DFT results

formula  symmetry  case  theory  remark  result
TaNiAl$_{2}$ (110)  #123  10.0-Å-thick slab  r2SCAN  -  mean distance to the nearest neighbour 2.521 Å; distance between the film's outermost nuclei 8.146 Å; shortest distance between two atoms 2.387 Å
MnFe$_{2}$Ni$_{4}$Ga  #38  -  LDA  -  density of states within about 0.4 eV of the Fermi level 1.101 states/eV per atom; spin polarisation near the Fermi level -24.00 %; largest spin moment on one atom 2.752 μB
Lu3ScC2F4  Cm  -  PBEsol  -  volume 13.2 Å³/atom
BeZn$_{2}$TeSe$_{2}$  #8  -  PET-OMAD-S+D3(BJ) (machine-learned potential)  -  transverse speed of sound in a polycrystal 2.369 km/s; elastic Debye temperature 283.1 K
α-cadmium diphosphide  -  B atom occupying a P lattice site (site 2 of 2), sublattice concentration 1/16  TM  doubtful: it includes the strain energy of another functional's geometry  substitution energy 1.78 eV
Ru$_{2}$Co  #164  -  LDA  -  density of states within about 0.2 eV of the Fermi level 1.290 states/eV per atom; mean Fermi velocity 4.033 10⁵ m/s; spin polarisation near the Fermi level 0.08 %; largest spin moment on one atom 0.547 μB
InGa$_{3}$N$_{3}$As  #8  -  r2SCAN  -  density of states within about 0.4 eV of the Fermi level 0.053 states/eV per atom
EuGa  #12  -  PBEsol  -  lowest optical phonon at the zone centre (negative if imaginary) 40.45 cm⁻¹
PdNi6  R-3m  -  MACE-MPA-0 (machine-learned potential)  -  lowest optical phonon at the zone centre (negative if imaginary) 60.97 cm⁻¹
Sc$_{2}$CrH$_{6}$  #225  -  PBEsol  -  hole mass (harmonic mean over directions) 3.250 m_e; shear modulus (Hill average) 80.38 GPa; Young's modulus (Hill average) 194.6 GPa; elastic constant C11 265.2 GPa; elastic constant C12 35.40 GPa
Ti$_{2}$Ge (10$\bar{1}$0)  #194  11.6-Å-thick slab  r2SCAN+D3(BJ)+SOC  -  surface energy 2.62 J/m2
Mg2AuAg  P4/mmm  Cu substituting for Mg, 1 in 16  r2SCAN+SOC  -  density of states within about 0.4 eV of the Fermi level 0.266 states/eV per atom